First-principles data

A (100)-oriented surface of tetragonal strontium zirconium titanium oxide Sr$_{2}$ZrTiO$_{6}$ in I4/m (t$_{film}$ = 5.7 Å) was studied in DFT-PBEsol (remark: doubtful: it includes the strain energy of another functional's geometry), where its surface energy equals 1.1 J/m².
Within DFT-PBEsol, a (11$\bar{2}$0)-oriented surface of rhombohedral potassium titanium sulfide KTiS$_{2}$ in R$\bar{3}$m (t$_{film}$ = 7.3 Å) (remark: doubtful: it includes the strain energy of another functional's geometry) is found to have a surface energy of 0.4 J/m².
Within PET-OMat-S (machine-learned potential), a (100)-oriented surface of tetragonal In$_{5}$PAs$_{4}$ in I$\bar{4}$ (t$_{film}$ = 9.6 Å) is found to have a surface energy of 0.7 J/m².
A (101)-oriented surface of CuAl2-type Zr$_{2}$Ni (t$_{film}$ = 6.1 Å) was studied in DFT-PBE, where its surface energy equals 1.7 J/m².